Simulation summary

| Crystal | Space group | Theory | Result |
|---|---|---|---|
| MgLa2P2 | No. 127 | DFT-r2SCAN | elastic stiffness constant C11 111 GPa; elastic stiffness constant C12 37.9 GPa; elastic stiffness constant C13 48.2 GPa; elastic stiffness constant C33 148 GPa; elastic stiffness constant C44 51.6 GPa; elastic stiffness constant C66 43.6 GPa |
| In2AuPd8 | No. 12 | DFT-r2SCAN | elastic stiffness constant C11 231 GPa; elastic stiffness constant C12 135 GPa; elastic stiffness constant C13 106 GPa; elastic stiffness constant C22 204 GPa; elastic stiffness constant C23 136 GPa; elastic stiffness constant C33 241 GPa |
| GaZn5Ni4 | No. 12 | DFT-r2SCAN | elastic stiffness constant C11 197 GPa; elastic stiffness constant C12 75.9 GPa; elastic stiffness constant C13 103 GPa; elastic stiffness constant C22 199 GPa; elastic stiffness constant C23 109 GPa; elastic stiffness constant C33 207 GPa |
| In5CuNiLa | No. 44 | DFT-r2SCAN | elastic stiffness constant C11 122 GPa; elastic stiffness constant C12 55.0 GPa; elastic stiffness constant C13 41.5 GPa; elastic stiffness constant C22 138 GPa; elastic stiffness constant C23 64.4 GPa; elastic stiffness constant C33 108 GPa |
| C10H12N2NiO6S2 | No. 2 | r2SCAN+rVV10 | elastic stiffness constant C45 -6.9 GPa; elastic stiffness constant C46 -2.0 GPa; elastic stiffness constant C56 1.2 GPa |
| CrB-type vanadium monoboride | No. 63 | DFT-r2SCAN | elastic stiffness constant C11 535 GPa; elastic stiffness constant C12 130 GPa; elastic stiffness constant C13 157 GPa; elastic stiffness constant C22 680 GPa; elastic stiffness constant C23 76.1 GPa; elastic stiffness constant C33 653 GPa |
| BPSe4 | No. 82 | DFT-r2SCAN | elastic stiffness constant C16 -0.6 GPa |
| aragonite calcium carbonate | - | DFT-r2SCAN | elastic stiffness constant C11 110 GPa; elastic stiffness constant C12 31.6 GPa; elastic stiffness constant C13 51.1 GPa; elastic stiffness constant C22 189 GPa; elastic stiffness constant C23 65.1 GPa; elastic stiffness constant C33 120 GPa |
| SnMnZnO4 | No. 91 | r2SCAN+U | elastic stiffness constant C11 234 GPa; elastic stiffness constant C12 98.3 GPa; elastic stiffness constant C13 129 GPa; elastic stiffness constant C33 199 GPa; elastic stiffness constant C44 69.3 GPa; elastic stiffness constant C66 33.8 GPa |
| Pt4NiV | No. 65 | DFT-r2SCAN | elastic stiffness constant C44 96.1 GPa; elastic stiffness constant C55 153 GPa; elastic stiffness constant C66 92.7 GPa |
| VSbSe4 | No. 12 | r2SCAN+rVV10 | elastic stiffness constant C44 47.5 GPa; elastic stiffness constant C55 14.1 GPa; elastic stiffness constant C66 6.6 GPa; elastic stiffness constant C15 -1.3 GPa; elastic stiffness constant C25 -1.3 GPa; elastic stiffness constant C35 -16.6 GPa |
| C14H26Cu2N4O10 | No. 2 | r2SCAN+rVV10 | elastic stiffness constant C11 23.3 GPa; elastic stiffness constant C12 13.5 GPa; elastic stiffness constant C13 25.6 GPa; elastic stiffness constant C22 29.3 GPa; elastic stiffness constant C23 20.9 GPa; elastic stiffness constant C33 75.0 GPa |
| Ni3PtGe2 | P4mm | DFT-r2SCAN | elastic stiffness constant C11 240 GPa; elastic stiffness constant C12 164 GPa; elastic stiffness constant C13 150 GPa; elastic stiffness constant C33 334 GPa; elastic stiffness constant C44 12.2 GPa; elastic stiffness constant C66 72.4 GPa |
| GeO | Pmn21 | r2SCAN+rVV10 | elastic stiffness constant C44 22.4 GPa; elastic stiffness constant C55 56.1 GPa; elastic stiffness constant C66 10.4 GPa |
| In3PtMg12 | No. 123 | DFT-r2SCAN | elastic stiffness constant C11 74.5 GPa; elastic stiffness constant C12 32.8 GPa; elastic stiffness constant C13 42.5 GPa; elastic stiffness constant C33 67.0 GPa; elastic stiffness constant C44 28.5 GPa; elastic stiffness constant C66 30.4 GPa |
| Ag2SiTeS4 | No. 1 | r2SCAN+rVV10 | elastic stiffness constant C45 -0.8 GPa; elastic stiffness constant C46 6.4 GPa; elastic stiffness constant C56 0.9 GPa |
| InKGe2O6 | No. 15 | DFT-r2SCAN | elastic stiffness constant C44 45.1 GPa; elastic stiffness constant C55 44.7 GPa; elastic stiffness constant C66 62.6 GPa; elastic stiffness constant C15 4.3 GPa; elastic stiffness constant C25 -0.4 GPa; elastic stiffness constant C35 7.7 GPa |
| Mo2Ta2C3 | No. 12 | DFT-r2SCAN | elastic stiffness constant C11 429 GPa; elastic stiffness constant C12 149 GPa; elastic stiffness constant C13 172 GPa; elastic stiffness constant C22 500 GPa; elastic stiffness constant C23 127 GPa; elastic stiffness constant C33 489 GPa |
| Al3Ni2La5 | No. 63 | DFT-r2SCAN | elastic stiffness constant C44 31.7 GPa; elastic stiffness constant C55 24.7 GPa; elastic stiffness constant C66 8.0 GPa |
| PdCaGe2 | No. 63 | DFT-r2SCAN | elastic stiffness constant C44 43.2 GPa; elastic stiffness constant C55 32.6 GPa; elastic stiffness constant C66 18.0 GPa |
| RhScB4 | No. 65 | DFT-r2SCAN | elastic stiffness constant C11 534 GPa; elastic stiffness constant C12 102 GPa; elastic stiffness constant C13 109 GPa; elastic stiffness constant C22 499 GPa; elastic stiffness constant C23 125 GPa; elastic stiffness constant C33 420 GPa |
| Bi2Ti3Zr2 | No. 12 | DFT-r2SCAN | elastic stiffness constant C44 61.6 GPa; elastic stiffness constant C55 48.4 GPa; elastic stiffness constant C66 77.8 GPa; elastic stiffness constant C15 14.0 GPa; elastic stiffness constant C25 12.0 GPa; elastic stiffness constant C35 0.3 GPa |
| Na3BN2 | No. 14 | DFT-r2SCAN | elastic stiffness constant C44 28.1 GPa; elastic stiffness constant C55 22.9 GPa; elastic stiffness constant C66 37.0 GPa; elastic stiffness constant C15 9.2 GPa; elastic stiffness constant C25 3.3 GPa; elastic stiffness constant C35 -7.9 GPa |
| PdNdKO3 | No. 12 | DFT-r2SCAN | elastic stiffness constant C46 2.7 GPa |